## Si3Ge (P-4m2) with Zn on 2.08% of the Si sites (7.5×10²⁰ cm⁻³), ordered alloy, periodic array of neutral dopants, site beside 2 Si and 2 Ge, at the undoped r2SCAN lattice, site symmetry mm2, no spin-orbit coupling
TASK on r2SCAN geometries results
remark: not checked against measurements; another form is close in energy, and other methods may prefer it
doping-induced shift of the lowest sublevel of the split valence band edge: -0.777 eV
spectral weight carried by the lowest component of the split valence band maximum: 7 %
doping-induced shift of the second-lowest sublevel of the split valence band edge: 0.232 eV
spectral weight in the next-to-lowest level arising from valence band edge splitting: 44 %
ΔE on doping of the third-lowest level into which the VB edge splits: 0.291 eV
spectral weight of the third-lowest split valence-band-edge level: 42 %

## cubic BN (F-43m) doped with C on 3.12% of the N sites (2.7×10²¹ cm⁻³), neutral impurities periodically arranged on sites of -43m symmetry, undoped crystal's r2SCAN cell dimensions, no spin-orbit interaction
LAK on r2SCAN geometries results
remark: not checked against measurements; another form is close in energy, and other methods may prefer it
doping-induced shift of the lowest sublevel of the split valence band edge: -1.002 eV
spectral weight carried by the lowest component of the split valence band maximum: 15 %
doping-induced shift of the second-lowest sublevel of the split valence band edge: 0.368 eV
spectral weight in the next-to-lowest level arising from valence band edge splitting: 85 %

## SiC (polytype 4H, P63mc) with 7.6×10²⁰ cm⁻³ of Mg impurities at 1.56% occupancy of the Si sublattice, periodically repeated neutral dopants, k site coordinated by 4 C, r2SCAN lattice constants of the pristine host, site symmetry 3m, no SOC
HSE06 on r2SCAN geometries results
remark: not checked against measurements; another form is close in energy, and other methods may prefer it
ΔE$_{VBM}$ (doped − undoped, lowest sublevel, minority spin): -0.081 eV
spectral weight of the lowest VBM-derived level (minority spin): 82 %
shift of the second-lowest minority-spin VBM-derived level upon doping: 0.875 eV
share of the valence-band-edge spectral weight in its second-lowest split component (minority spin): 16 %

## cubic BN (F-43m) doped with Ge on 6.25% of the N sites (5.3×10²¹ cm⁻³), neutral impurities periodically arranged on sites of -43m symmetry, undoped crystal's r2SCAN cell dimensions, no spin-orbit interaction
DFT (r2SCAN) results
remark: not checked against measurements; another form is close in energy, and other methods may prefer it; its carriers are neither clearly free nor bound; the valence band edge is ill-defined
energy shift on doping of the lowest component of the split valence band maximum in the majority-spin channel: -0.769 eV
spectral weight of the lowest level of the split valence band edge (majority spin): 59 %
doping-induced valence-band-edge shift ΔE$_v$ for the second-lowest split component (majority spin): 2.047 eV
spectral weight of the next-to-lowest majority-spin level formed by the splitting of the top of the valence band: 34 %